Crystal & System & Theory & Effective coordination number of Zr & d_mean(Zr), bond length [Å] & Effective coordination number of O & d_mean(O), bond length [Å] \\
\hline
polar orthorhombic (Pca21) ZrO2 & (101) film at -3% biaxial strain & r²SCAN+rVV10 & 6.7 & 2.125 & 3.4 & 2.123 \\